Computed values

formula; system; functional; remark; isotropic hyperfine parameter a for ¹⁷O [MHz]; anisotropic ¹⁷O hyperfine coupling constant b (A∥ = a + 2b) [MHz]; ¹⁷O quadrupolar coupling constant C_Q [MHz]; integrated spin magnetization in the atom's Voronoi volume [electrons]
baddeleyite-type hafnium(IV) oxide; Sn-on-Hf substitution neighboring a missing O atom, charge +1, spin 1/2, on the O site with 3 Hf at a mean 2.08 Å, about C1 symmetry, nucleus: O with 2 Hf at 2.04 to 2.12 Å and 1 Sn at 2.07 Å, 2.07 Å from the atom with the most spin; DD-PBE0 on HSE06 geometries; this charge is never the stable one; -65.9; -13.7; -3.63; 0.092